r2SCAN gives Rb(ClO4)He (space group F-43m) a calculated density of 2.83 g/cm3, a ΔE vs. competing phases of 44 meV atom⁻¹ and a cohesive energy of 2.52 eV atom⁻¹. r²SCAN+rVV10 predicts that CsCuCdS2 (space group Cmme) has a calculated density of 4.71 g/cm3 and a cohesive energy of 3.36 eV atom⁻¹. r²SCAN+rVV10 predicts that Ba2 Sn1 Te3 (space group Imm2) has a calculated density of 5.35 g/cm3, a ΔE vs. competing phases of 50 meV atom⁻¹ and a cohesive energy of 4.02 eV atom⁻¹. r2SCAN predicts that B2 Co3 Ni1 (space group Fmm2) has a calculated density of 8.24 g/cm3, a ΔE vs. competing phases of 26 meV atom⁻¹, a cohesive energy of 5.39 eV atom⁻¹ and a Fermi-level density of states of 0.44 per eV per atom. r²SCAN+rVV10 predicts that Cl4 K2 Mo1 (space group I4/mmm) has a calculated density of 2.68 g/cm3, a ΔE vs. competing phases of 40 meV atom⁻¹ and a cohesive energy of 3.67 eV atom⁻¹. r²SCAN+rVV10 gives Co3 Hf3 Sb1 Te3 (space group R3m) a calculated density of 9.57 g/cm3, a ΔE vs. competing phases of 143 meV atom⁻¹, a cohesive energy of 5.09 eV atom⁻¹ and a Fermi-level density of states of 0.05 per eV per atom. r2SCAN gives LaPt2Al (space group Cmcm) a calculated density of 11.21 g/cm3, a ΔE vs. competing phases of -22 meV atom⁻¹, a cohesive energy of 5.95 eV atom⁻¹ and a Fermi-level density of states of 0.45 per eV per atom. Experimentally, H1 Rb1 (Fm-3m) has a cohesive energy of 1.82 eV per atom. Experimentally, H1 Rb1 (rock-salt, Fm-3m) has a density of 2.59 g/cm³. r²SCAN+rVV10 predicts that H1 Rb1 (space group Cmcm) has a calculated density of 3.00 g/cm3, a ΔE vs. competing phases of 29 meV atom⁻¹ and a cohesive energy of 1.83 eV atom⁻¹. r2SCAN predicts that Ge4 Ni4 Zr3 (space group Immm) has a calculated density of 8.06 g/cm3, a ΔE vs. competing phases of -11 meV atom⁻¹, a cohesive energy of 5.41 eV atom⁻¹ and a Fermi-level density of states of 0.28 per eV per atom. r²SCAN+rVV10 predicts that Cs3KCdSe3 (space group P31c) has a calculated density of 4.19 g/cm3, a ΔE vs. competing phases of 74 meV atom⁻¹ and a cohesive energy of 2.78 eV atom⁻¹. r²SCAN+U gives Fe1 Li1 Mn1 O3 (space group C222) a calculated density of 3.91 g/cm3 and a ΔE vs. competing phases of 22 meV atom⁻¹. LDA predicts that Li1 Pt2 (space group Fd-3m) has a calculated density of 13.60 g/cm3 and a Fermi-level density of states of 0.35 per eV per atom. r2SCAN predicts that Ag2 Ga1 S4 Zn1 (space group I-4) has a calculated density of 4.67 g/cm3, a ΔE vs. competing phases of 68 meV atom⁻¹, a cohesive energy of 3.25 eV atom⁻¹ and a Fermi-level density of states of 0.70 per eV per atom. r2SCAN predicts that As3 Ge3 Rb1 (space group Cmc2₁) has a calculated density of 4.50 g/cm3, a ΔE vs. competing phases of -23 meV atom⁻¹ and a cohesive energy of 3.26 eV atom⁻¹. r²SCAN+U predicts that Fe1 Ni1 O5 S1 (space group C2/c) has a calculated density of 4.15 g/cm3 and a ΔE vs. competing phases of 75 meV atom⁻¹. r2SCAN gives Cu1 Ir1 Pt1 Zr1 (space group Pmmm) a calculated density of 14.70 g/cm3, a ΔE vs. competing phases of 12 meV atom⁻¹, a cohesive energy of 6.35 eV atom⁻¹ and a Fermi-level density of states of 0.21 per eV per atom. In the lab, Cl2 Fe1 (lawrencite, R-3m) shows a density of 3.162 g/cm³. r²SCAN+U predicts that Cl2 Fe1 (space group Cmc2₁) has a calculated density of 3.06 g/cm3 and a ΔE vs. competing phases of -245 meV atom⁻¹. r2SCAN gives Ba2 O6 Sr1 W1 (space group Fm-3m) a calculated density of 6.68 g/cm3, a ΔE vs. competing phases of 23 meV atom⁻¹ and a cohesive energy of 6.06 eV atom⁻¹. r2SCAN gives Li2 N2 Ti1 (space group Pmma) a calculated density of 2.81 g/cm3 and a cohesive energy of 4.73 eV atom⁻¹. r²SCAN+D3 predicts that Br2 Hf1 N2 Ti1 (space group Pmmn) has a calculated density of 5.84 g/cm3 and a ΔE vs. competing phases of 29 meV atom⁻¹. r²SCAN+rVV10 gives Br6 Cl1 Nb1 Ta2 (space group I4/mmm) a calculated density of 5.81 g/cm3 and a cohesive energy of 4.43 eV atom⁻¹. r2SCAN gives As1 K2 Li4 Sb1 (space group Pmm2) a calculated density of 2.47 g/cm3, a ΔE vs. competing phases of 24 meV atom⁻¹ and a cohesive energy of 2.38 eV atom⁻¹. HSEsol gives Ag1 Cl3 Rb1 (space group I4/mmm) a calculated density of 3.80 g/cm3 and a ΔE vs. competing phases of -22 meV atom⁻¹. r²SCAN+U+rVV10 gives Cl4 K2 Mn1 (space group I4/mmm) a calculated density of 2.38 g/cm3 and a ΔE vs. competing phases of 20 meV atom⁻¹. PBEsol gives Cr3IrN (space group P-4m2) a calculated density of 11.15 g/cm3 and a Fermi-level density of states of 1.08 per eV per atom. As measured, Mg2 O4 Si1 (orthorhombic, Pnma) has a density of 3.21 g/cm³ (298 K). r2SCAN predicts that Mg2 O4 Si1 (space group Pmma) has a calculated density of 3.37 g/cm3, a ΔE vs. competing phases of 77 meV atom⁻¹ and a cohesive energy of 5.78 eV atom⁻¹. r2SCAN predicts that EuYBrF4 (space group Pmma) has a calculated density of 4.99 g/cm3, a ΔE vs. competing phases of 84 meV atom⁻¹ and a cohesive energy of 5.48 eV atom⁻¹. r2SCAN predicts that ReCo (space group Pmma) has a calculated density of 16.43 g/cm3, a ΔE vs. competing phases of 36 meV atom⁻¹, a cohesive energy of 6.10 eV atom⁻¹ and a Fermi-level density of states of 0.61 per eV per atom. r²SCAN+rVV10 gives I6 Sr1 Th2 (space group C2/m) a calculated density of 6.08 g/cm3, a ΔE vs. competing phases of 41 meV atom⁻¹ and a cohesive energy of 3.98 eV atom⁻¹. r2SCAN predicts that C4 Mn1 Mo7 (space group P1) has a calculated density of 8.74 g/cm3, a ΔE vs. competing phases of 17 meV atom⁻¹, a cohesive energy of 6.20 eV atom⁻¹ and a Fermi-level density of states of 0.46 per eV per atom. r2SCAN predicts that Cd1 Mg4 N4 Zn1 (space group P4/mmm) has a calculated density of 3.31 g/cm3, a ΔE vs. competing phases of 55 meV atom⁻¹ and a cohesive energy of 3.44 eV atom⁻¹. Experiment gives Ni3Se2 (R32) a density of 7.287 g/cm³ (rhombohedral, X-ray density). r²SCAN+rVV10 gives rhombohedral Ni₃Se₂ (space group R32) a calculated density of 7.57 g/cm3, a ΔE vs. competing phases of -16 meV atom⁻¹, a cohesive energy of 4.32 eV atom⁻¹ and a Fermi-level density of states of 0.42 per eV per atom.